According to GGA-PBEsol, Au2InSn (Cm) (remark: doubtful) has a total energy with respect to the R3m-ordered phase of 19.27 meV atom⁻¹.